crystal & case & method & remark & ΔE$_{TS}$ (vs. separated reactants) [eV] & activation energy E$_a$ referenced to the adsorbed state [eV] & reaction energy to the adsorbed products, relative to the separated reactants [eV] & reaction energy including product desorption, relative to the separated reactants [eV] \\
\hline
amorphous SiO$_2$ surface bearing 4.1 OH groups per nm² & reaction O-[C3H9Si]* + InCp → O-In* + [C3H9Si]C5H5 (InCp = (cyclopentadienyl)indium) at a full inhibitor layer of (dimethylamino)trimethylsilane (bound by SiMe3(NMe2) + H* → SiC3H9* + C2H7N; 2.8 per nm²), less one molecule per cell,, A = 1.45 nm² per cell & r2SCAN+rVV10 & not checked against measurements; one patch of a glass that a learned potential made; the slab has a lower form & 2.06 & 2.64 & 0.59 & 1.38 \\